HISS run on F_O defect in amorphous In2O3, site: O, original bonds: In 2.06/2.13/2.21/2.44 Å, Fermi level: CBM, reference states: ½F2 and ½O2 (remark: a learned potential made the glass; not checked against measurements; one site in one model; the ion has left its site, so it's more like an interstitial near a neutral vacancy; includes a lasting rearrangement of the glass) finished: formation energy in charge state -1 = 1.17 eV
DFT (r2SCAN) run on amorphous InGaZnO4, Zn atom (bonded to 4 O; 3.64 Å from the defect) at an O vacancy holding two H (charge 0; as two H on metals; the missing O was bonded to 3 In and 1 Zn; nearest metals Zn at 1.9 Å, In at 2.2 Å, In at 2.2 Å, In at 2.3 Å and Zn at 3.0 Å) (remark: such values missed their lab check; a learned potential made the glass) finished: QCC C_Q for Zn-67 = 48.6 MHz, asymmetry parameter of the nuclear quadrupole interaction = 0.21
DFT (r2SCAN) run on scandium-doped wurtzite GaN, 25% of cation sites, column-ordered along the c direction, fully relaxed Ga36Sc12N48 supercell, single-domain (remark: not checked against measurements) finished: stiffness tensor element c11 = 300 GPa, stiffness tensor element c12 = 139 GPa, stiffness tensor element c13 = 114 GPa, stiffness tensor element c33 = 284 GPa, stiffness tensor element c44 = 82 GPa
transition-state theory on optB88-vdW//r2SCAN+rVV10 (no better than guessing on published processes) run on TiN(111) bearing a full monolayer of O on the next N sites, one third of them capped with H, vs. amorphous SiO2 at 4.1 OH/nm², initial uptake of Hf(NO3)4 with no inhibitor, partial pressure of the precursor: 10 Pa (remark: r2SCAN+rVV10 missed its lab check on sticking probabilities; first steps on ideal surfaces, not a film's selectivity; one patch of a glass that a learned potential made; the slab has a lower form; this approach missed its lab check on selectivity; uptake on oxidised TiN is rough) finished: base-10 logarithm of the oxidized-TiN-to-SiO2 uptake rate ratio at 250 °C = 1.5, base-10 logarithm of the oxidized-TiN-to-SiO2 uptake rate ratio at 350 °C = 1.2
r2SCAN-D4//ωB97X-D3(BJ) run on the gas-phase ion-pair formation e⁻ + SiOCl2 → SiCl2⁺ + O⁻ + e⁻ (remark: not checked against measurements) finished: reaction threshold energy from thermochemistry at 0 K = 13.46 eV
RPA+rSE@PBEsol//r2SCAN+rVV10 run on H2O adsorbed on Si(100)-(2×1), with one F on each dimer atom, coverage 0.85 per nm², intact (remark: not checked against measurements) finished: ΔE_ads (negative means binding) = -0.58 eV
r2SCAN+rVV10 run on TiI4 adsorbed on Ir(111), with a quarter layer of O in fcc hollows (2×2), coverage 0.98 per nm², intact (remark: at best metastable, as a reacted form is lower in r2SCAN+rVV10; a bond of the surface opens) finished: net charge of the adsorbed species by Bader partitioning = 0.97 e, adsorption-induced work function change = -0.19 eV
r2SCAN-D4//ωB97X-D3(BJ) run on gas-phase dissociative ionization e⁻ + HNEt2 → CH3CH2NHCH2 + CH3⁺ + 2 e⁻, parent molecule: diethylamine finished: reaction threshold energy from thermochemistry at 0 K = 13.27 eV
HSE06 on r2SCAN geometries run on non-crystalline In-Ga oxide of metal composition In:Ga = 1:1, In atom (bonded to 6 O at 2.11 to 2.29 Å), sample 4, generated by quenching, no defect introduced (remark: such values missed their lab check, which had only other elements; a learned potential made the glass; the sign means little, as η is near 1) finished: C_Q(¹¹⁵In) = -183 MHz
DFT (r2SCAN) run on 4H-SiC, pair made of a substitutional arsenic impurity at the silicon site and a substitutional nitrogen impurity at the carbon site, polytype 4H, defect charge 0, positions: Si (4-fold C coordination, 1.88-1.89 Å) and C (4-fold Si coordination, 1.88-1.90 Å) finished: average net Bader charge of 2 silicon atoms at a distance of 2.2 Å from the defect centre = 2.81 e, net Bader charge of one silicon atom located 2.3 Å from the centre of the defect = 2.81 e, average net Bader charge of 3 carbon atoms at a distance of 2.7 Å from the defect centre = -2.33 e, net Bader charge of one carbon atom located 2.9 Å from the centre of the defect = -2.70 e, average net Bader charge of 2 silicon atoms at a distance of 3.3 Å from the defect centre = 2.73 e, average net Bader charge of 2 carbon atoms at a distance of 3.5 Å from the defect centre = -2.75 e
scalar-relativistic MP2 run on Sc + In system (two neutral atoms in free space), lowest-lying state found, classical elastic scattering, repulsive part of the interaction, vs. relative kinetic energy (remark: not checked against measurements; less sure, as one determinant describes the pair poorly) finished: σ_MT(E = 100 eV) = 4.51 Å², σ_MT(E = 300 eV) = 2.67 Å², σ_MT(E = 1000 eV) = 1.41 Å², σ_MT(E = 3000 eV) = 0.714 Å²
PBEsol ΔSCF on r2SCAN+rVV10 geometries run on pristine (010) facet of Pnma NiSi (smallest lattice constant b), surface Ni atom (bonded to 4 Si, and to Cl and Zr of the adsorbate; level with the adsorbate-free surface's top heavy atom; one of 2 alike) beside intact adsorbed ZrCl4, adsorbed at a surface density of 0.89 × 10¹⁴ per cm² (remark: its lab check passed, but had no case like this; the thin slab distorts; the surface is metastable, as it has a lower form; its calibration, in a metal, may not carry over; a bond of the surface opens) finished: Ni 2p3/2 BE (vs. E_F, one-point calibration to experiment) = 852.75 eV
a collision-limit estimate on PBE0-D3(BJ) run on gas-phase reaction MnCp2 → MnCp + Cp (remark: not checked against measurements; a ground state's spin is unsure) finished: log10 of the upper limit to the high-pressure-limit rate constant (s⁻¹) at 200 °C = -13.0, log10 of the upper limit to the high-pressure-limit rate constant (s⁻¹) at 300 °C = -7.5, log10 of the upper limit to the high-pressure-limit rate constant (s⁻¹) at 400 °C = -3.7
rev-vdW-DF2 run on fully strained (unrelaxed in-plane) epitaxial Re layer on Mg(0001) (remark: the same calculation in r2SCAN+rVV10 missed its lab check on wetting) finished: ΔE per atom for adding monolayer 1 from unstrained bulk metal (< 0 for wetting) = 3.16 eV, energy cost per atom of growing monolayer 2 from strain-free bulk metal = -0.35 eV, energy cost per atom of growing monolayer 3 from strain-free bulk metal = 0.93 eV, Δγ for the first monolayer, bulk-metal reference = 5.74 J m-2, monolayer binding energy per adatom, relative to atoms in vacuum, for the first ML (> 0 if bound) = 4.93 eV, burial energy per atom of the first monolayer, below the substrate's top layer = -1.24 eV
r2SCAN+rVV10 run on bare (0001) face of ruthenium, inhibitor layer of acetic acid (bound by AcOH → C2H3O2* + ½ H2), in-plane cell area 1.57 nm², areal density of 0.6 molecules/nm² finished: surface coverage θ from the molecules' van der Waals radii = 0.10, diameter of the largest opening between the molecules = 11.1 angstrom, average layer height above the surface, taken at the molecules' uppermost atoms = 4.6 angstrom
ωB97X-D3(BJ) run on gaseous NHBr2, name: dibromoamine finished: harmonic vibrational frequency of mode 1 of 6 (ascending order) = 185 cm^-1, harmonic vibrational frequency of mode 2 of 6 (ascending order) = 561 cm^-1, harmonic vibrational frequency of mode 3 of 6 (ascending order) = 696 cm^-1, harmonic vibrational frequency of mode 4 of 6 (ascending order) = 947 cm^-1, harmonic vibrational frequency of mode 5 of 6 (ascending order) = 1311 cm^-1, harmonic vibrational frequency of mode 6 of 6 (ascending order) = 3520 cm^-1